Simulation summary

We ran r²SCAN on cleavage through a sheet of interstitial B in the (111) plane of Cu (No. 225) (4.52 B atoms/nm² (1 per 4 primitive surface cells), charge-neutral supercell, cleaved between atomic layers 2.06 Å apart) (remark: not checked against measurements; a lower form of the guests in the crystal wasn't tried) and found that its change in the relaxed work of separation per B atom (its segregation energy from the crystal to the new surface, negative if it embrittles) is -0.31 eV and its relative change in the relaxed work of separation (from the pure crystal's) is -7.2 %. We ran r²SCAN on cleavage through a sheet of B on Si sites in the (001) plane of MoSi₂ (No. 139) (C11b structure, 2.44 B per nm² or 1 per 4 primitive cells of the plane, charge-neutral cell, cleaved between atomic planes 1.33 Å apart, Si-terminated on both sides) (remark: not checked against measurements) and found that its change in the relaxed work of separation per B atom (its segregation energy from the crystal to the new surface, negative if it embrittles) is -1.17 eV, its relative change in the relaxed work of separation (from the pure crystal's) is -9.3 % and its relaxed work of separation (both faces together) is 4.47 J/m².